rhombohedral Rb$_2$LiAg$_3$F$_{12}$ (space group R$\bar{3}$, #148)
functional: r2SCAN shifted to the HSE06 gap
refractive index for 589 nm light polarised normal to the c axis: 1.67
refractive index n$_c$ at 589 nm: 1.83

monoclinic SrMgCo$_2$F$_8$ (space group P2/m, #10)
functional: r2SCAN+U shifted to the HSE06 gap
refractive index at 589 nm in a direction 16° from the a axis: 1.47
589 nm refractive index for polarization 18° off the c-axis: 1.48
refractive index at 589 nm for light polarized along b: 1.50

orthorhombic AgP$_3$O$_9$ (space group C222$_1$, #20)
functional: r2SCAN shifted to the HSE06 gap
refractive index at 589 nm for light polarized along a: 1.04
refractive index at 589 nm for light polarized along b: 1.22
refractive index n$_c$ at 589 nm: 2.90

orthorhombic C$_7$H$_{14}$Br$_2$O$_3$ (space group Pmn2$_1$, #31)
functional: r2SCAN+rVV10 shifted to the HSE06 gap
refractive index at 589 nm for light polarized along a: 1.70
refractive index at 589 nm for light polarized along b: 1.57
refractive index n$_c$ at 589 nm: 1.61